DFT results

YNi2Pt3 [Cmmm]
functional: LDA
V/N: 15.5 Å^3/atom